Simulation summary

According to optB88-vdW, ordered Cs0.5K0.5HS (Pm) (-2% biaxial strain in the (100) plane) has an energy relative to the unstrained cell of 1.764 meV/atom and a mean in-plane stress, positive in tension of -0.547 GPa.
At the HSE06 level, Al5AsSb4 (R3m) (at 6 GPa) (remark: without LO-TO splitting) shows a highest zone-center phonon of 396 cm⁻¹.
At the r2SCAN+D4 level, ordered Mg0.5Zn0.5KHF2 (I4/mmm) (remark: doubtful: the cell and its end members may not have kept one structure) shows an energy of mixing from MgK2ZnF6 and MgK2ZnH6 in the Fm-3m structure of -30.05 meV/atom.
At the PBEsol level, ordered RbAgSe0.5Te0.5 (P-6m2) shows a formation energy of -0.6 eV per atom.
According to PBEsol, Ca2 P2 S1 Sr2 (I4/mmm) has a volume of 28 Å³ per atom.
At the optPBE-vdW level, TiHf2Ge6 (C222) shows a calculated band gap of 0.0 eV.
At the PET-MAD-S 1.6 (machine-learned potential) level, Ta2TiIr (Fm-3m) (remark: without LO-TO splitting) shows a highest zone-center phonon of 259 cm⁻¹.
At the SevenNet-l3i5 (machine-learned potential) level, As1 Na2 Rb1 (Fm-3m) shows a volume of 27 Å³ per atom.
According to PBEsol, rutile SnO2 (+1.2% uniaxial strain along [100]) has a lowest optical phonon at the zone centre (negative if imaginary) of 107.0 cm⁻¹, a mean lattice thermal conductivity at 300 K of 36.36 W/(m K), a lattice thermal conductivity across the c axis at 300 K of 30.25 W/(m K), a lattice thermal conductivity along the c axis at 300 K of 48.58 W/(m K) and a mean lattice thermal conductivity at 300 K with a single isotope of each element of 38.26 W/(m K). When unstrained SnO2 (P42/mnm) is measured, the thermal conductivity is 0.302 W/(cm K) (ceramic, 310.5 K, 98 wt% SnO2, bulk density 6.56 g/cm3). When unstrained SnO2 (rutile, P42/mnm) is measured, the thermal conductivity is 55 W/(m K) (in the basal plane). When unstrained SnO2 (tetragonal, P42/mnm) is measured, the thermal conductivity is 51.4 W/(m K) (single crystal, along c, 298 K, laser flash).
At the PBEsol level, Ge2 Ni2 Pt1 Ru1 (P4mm) shows a bulk modulus of 219 GPa.
According to SG4, Al3 Co1 Ge2 Nb3 (P-62m) has a density of states within about 0.2 eV of the Fermi level of 0.401 states/eV per atom.
At the r²SCAN level, Al6 As4 In1 Sb3 (C2/m) (at 8 GPa) shows a density of states within about 0.4 eV of the Fermi level of 0.302 states/eV per atom.
According to HSE06, Fe2 Gd1 Mn2 Si4 Y1 (C222) has a magnetic moment of 2.0 μB per atom.
According to HSE06, ordered In0.25Ga0.75As (P-4m2) has a calculated smallest direct gap of 0.991 eV. As measured, In0.25Ga0.75As (alloy, F-43m) has a band gap of 1.18 eV (film, strained on GaAs, optical measurement).
According to DSH, Hg1 P2 (Pna2_1) has a calculated band gap of 1.8 eV.
According to HISS, ordered CeMnSi0.25Ge0.75 (I4mm) has a calculated band gap of 0.0 eV.